Simulation summary

At the DFT-r2SCAN level, BaAg2AlSe4(100) (#23) (film 10.4 angstroms in thickness) (remark: doubtful: a label or description may not fit the structure that was computed) shows a γ_surf of 0.4 J m⁻². According to mBEEF, scandium(III) telluride(100) (#70) (film 6.1 angstroms in thickness) (remark: doubtful: it includes the strain energy of another functional's geometry) has a γ_surf of 0.6 J m⁻². According to DFT-PBEsol, Ga4AlAs3Sb2(11-20) (#160) (film 8.3 angstroms in thickness) has a γ_surf of 0.6 J m⁻². At the HSEsol level, Zr4NbN4(100) (#87) (film 3.5 angstroms in thickness) (remark: doubtful: it includes the strain energy of another functional's geometry) shows a γ_surf of 2.5 J m⁻². According to PET-OMat-S (machine-learned potential), Zr2BN(001) (#63) (film 8.0 angstroms in thickness) has a γ_surf of 2.4 J m⁻². According to DFT-HSE06, InAl3As3Sb(11-20) (#160) (film 8.4 angstroms in thickness) has a γ_surf of 0.6 J m⁻². At the vdW-DF3-opt1 level, Hf2ZrRhAu2Al3(010) (#38) (film 17.4 angstroms in thickness) (remark: doubtful: it includes the strain energy of another functional's geometry) shows a γ_surf of 2.1 J m⁻². According to DFT (LDA), the (10-11) surface of hexagonal ZrO (P-62m) (7.8 Å film) (remark: doubtful: it includes the strain energy of another functional's geometry) has a γ_surf of 1.9 J m⁻². At the DFT-PBEsol level, HfTa5Mn6(010) (#65) (film 6.5 angstroms in thickness) shows a γ_surf of 3.2 J m⁻². According to r2SCAN+rVV10, the (110) surface of IrNiCu2 (P4mm) (5.5 Å film) has a γ_surf of 2.7 J m⁻². According to MACE-MPA-0 (machine-learned potential), the (11-20) surface of YVN2 (P63/mmc) (6.1 Å film) has a γ_surf of 1.1 J m⁻². According to PET-OMAD-S (machine-learned potential), CaScPt2Ga2(11-20) (#164) (film 6.6 angstroms in thickness) has a γ_surf of 1.3 J m⁻².